Within r²SCAN+rVV10, the reaction MoO2(acac)2 → C10H13MoO6* + H* (by C-H scission; MoO2(acac)2 = bis(acetylacetonato)dioxomolybdenum) at a full inhibitor layer of aniline (bound by aniline → C6H6N* + ½ H2; 2.7 per nm²) on clean (110) facet of W (1.48 nm² cell) is found to have a partial charge of the reacting C atom at the transition state from Bader analysis of -0.11 e and a partial charge of the reacting H atom at the transition state from Bader analysis of -0.17 e.
Within r²SCAN+rVV10, the reaction LaCp3 → C15H14La* + H* (by C-H scission, on the surface's metal atoms; LaCp3 = tris(cyclopentadienyl)lanthanum) on pristine TiN(100) (1.16 nm² cell) is found to have a partial charge of the reacting C atom at the transition state from Bader analysis of -0.40 e and a partial charge of the reacting H atom at the transition state from Bader analysis of -0.30 e.
The reaction Ru(tmm)(CO)3 → C7H5O3Ru* + H* (by C-H scission; Ru(tmm)(CO)3 = tricarbonyl(trimethylenemethane)ruthenium) at a full inhibitor layer of 1,3-diisopropylimidazol-2-ylidene (bound by IiPr → C9H15N2* + ½ H2; 1.9 per nm²) on clean (0001) facet of Ru (1.57 nm² cell) was studied in r²SCAN+rVV10 (remark: the inhibitors move aside, over an unknown barrier), where its partial charge of the reacting C atom at the transition state from Bader analysis equals -0.35 e and its partial charge of the reacting H atom at the transition state from Bader analysis equals -0.04 e.
The reaction Ru(tmm)(CO)3 → C7H5O3Ru* + H* (by C-H scission; Ru(tmm)(CO)3 = tricarbonyl(trimethylenemethane)ruthenium) at a full inhibitor layer of butanal (bound by butanal → C4H7O* + ½ H2; 5.4 per nm²) on clean (111) facet of Pt (1.67 nm² cell) was studied in r²SCAN+rVV10 (remark: an unconfirmed saddle; the inhibitors move aside, over an unknown barrier; the reference layer relaxed to a lower form), where its partial charge of the reacting C atom at the transition state from Bader analysis equals -0.19 e and its partial charge of the reacting H atom at the transition state from Bader analysis equals 0.11 e.
Within r²SCAN+rVV10, the reaction Ru(EtCp)2 → C14H17Ru* + H* (by C-H scission; Ru(EtCp)2 = bis(ethylcyclopentadienyl)ruthenium) at a full inhibitor layer of p-toluidine (bound by toluidine → C7H8N* + ½ H2; 4.0 per nm²), less one molecule per cell, on clean (111) facet of Cu (1.48 nm² cell) (remark: an unconfirmed saddle; the inhibitors move aside, over an unknown barrier) is found to have a partial charge of the reacting C atom at the transition state from Bader analysis of -0.27 e and a partial charge of the reacting H atom at the transition state from Bader analysis of -0.01 e.
Within r²SCAN+rVV10, the reaction Hf(NEtMe)4 → C12H31HfN4* + H* (by C-H scission, on the surface's metal atoms; Hf(NEtMe)4 = tetrakis(ethylmethylamido)hafnium) on (110) face of molybdenum with a half monolayer of atomic oxygen adsorbed in threefold hollow positions (2×1 periodicity) (1.12 nm² cell) (remark: crowded by its periodic images; other bonds change too) is found to have a partial charge of the reacting C atom at the transition state from Bader analysis of 0.48 e and a partial charge of the reacting H atom at the transition state from Bader analysis of -0.21 e.
The reaction O-[C6H11]* + MoO2Cl2 → O-MoOCl2(O[C6H11])* at a full inhibitor layer of 3-hexyne (bound by hexyne + H* → C6H11*; 2.8 per nm²) on wurtzite CoO(0001) with 5.7 bridging OH per nm² (a model of cobalt's native oxide) (1.40 nm² cell) was studied in r²SCAN+rVV10 (remark: an unconfirmed saddle; its electronic state is in doubt), where its partial charge of the reacting C atom at the transition state from Bader analysis equals 0.74 e and its partial charge of the reacting Mo atom at the transition state from Bader analysis equals 2.33 e.
The reaction Co(CO)3(NO) → Co(CO)2(NO)* + CO* on bare Co(0001) (0.84 nm² cell) was studied in r²SCAN+rVV10, where its partial charge of the reacting C atom at the transition state from Bader analysis equals 0.83 e.